DFT results

Within SevenNet-0 (machine-learned potential), NbWSi4 in Cmmm is found to have a compression modulus of 207 GPa.
Ta3Ge4Si2 in C222 was studied in PBEsol, where its compression modulus equals 177 GPa.
Measurements on TaC (Fm-3m) find a bulk modulus of 330 GPa (298 K, isothermal). rock-salt TaC in Fm-3m was studied in r2SCAN, where its compression modulus equals 340 GPa.
rhombohedral Li2MgAg4Zn in R-3m was studied in PET-OMAD-S (machine-learned potential), where its compression modulus equals 67 GPa.
trigonal CdCl2 in P-3m1 was studied in PBE+D3(BJ), where its compression modulus equals 21 GPa.
zinc-blende SiGe in F-43m was studied in GFN1-xTB (tight binding), where its compression modulus equals 76 GPa.
Within PET-OMat-S (machine-learned potential), monoclinic Al4SbPAs2 in Pm is found to have a compression modulus of 65 GPa.
Within PET-OMat-S+D3(BJ) (machine-learned potential), monoclinic InGaScN3 in P21 is found to have a compression modulus of 145 GPa.
Within MACE-MPA-0 (machine-learned potential), orthorhombic SrPd4Pt in Cmmm is found to have a compression modulus of 104 GPa.
monoclinic Ni2GeSi in P21 was studied in SevenNet-0 (machine-learned potential), where its compression modulus equals 158 GPa.
monoclinic Mg3CdH2F6 in C2/m was studied in SevenNet-0 (machine-learned potential), where its compression modulus equals 32 GPa.
monoclinic CaCd2C3N6 in C2/m was studied in MACE-MPA-0 (machine-learned potential), where its compression modulus equals 81 GPa.
monoclinic HfSnGeSi3N8 in Pm was studied in PET-MAD-S 1.6+D3(BJ) (machine-learned potential), where its compression modulus equals 139 GPa.
rhombohedral Ga3B2As4Sb in R3m was studied in MACE-MPA-0+D3(BJ) (machine-learned potential), where its compression modulus equals 68 GPa.
Within SevenNet-l3i5 (machine-learned potential), trigonal Co5PdNi4 in P3m1 is found to have a compression modulus of 200 GPa.
Within SevenNet-0 (machine-learned potential), triclinic Al2In4SbAs4P in P1 is found to have a compression modulus of 49 GPa.
Within PET-OMat-S (machine-learned potential), Ni3Sn2Bi2 in C2/m is found to have a compression modulus of 87 GPa.
cubic Zn3CdTe4 in P-43m was studied in PET-OMat-S (machine-learned potential), where its compression modulus equals 41 GPa.
Within r2SCAN, AlGaPSb in Pm is found to have a compression modulus of 67 GPa.
Within PET-MAD-S 1.6 (machine-learned potential), orthorhombic Hf2Zr3SiCN3 in Imm2 is found to have a compression modulus of 192 GPa.
Ba3SnRu2O9 in P-3m1 was studied in SevenNet-0 (machine-learned potential), where its compression modulus equals 137 GPa.
rhombohedral Li4Cl3Br in R-3m was studied in PBE, where its compression modulus equals 30 GPa.
Within PBEsol, monoclinic SnGe2N4 in Pm is found to have a compression modulus of 119 GPa.
orthorhombic PdNiGeSi in Pmn21 was studied in PET-OMat-S (machine-learned potential), where its compression modulus equals 136 GPa.